Simulation summary

## CoPS (P2₁/c), (0 1 0) slab, 13.4 Å thick
r2SCAN meta-GGA results
ionization potential (IP): 5.1 eV

## ordered Sc₀.₇₅In₀.₂₅N (I4/mmm), (1 0 0) slab, 4.5 Å thick
LAK results
ionization potential (IP): 4.1 eV